First-principles data

r²SCAN predicts that orthorhombic RuCo<sub>3</sub>Cu<sub>2</sub> (space group Amm2) has an electronic density of states near the Fermi level (within about 0.4 eV) of 0.849 states/eV per atom, a spin polarization P close to the Fermi level of -41.45 % and a maximum site-projected spin moment of 1.970 μ_B.

rMGGAC gives tetragonal BaAu<sub>2</sub>Bi<sub>4</sub> (space group P4<sub>2</sub>/mnm) an electronic density of states near the Fermi level (within about 0.4 eV) of 0.425 states/eV per atom.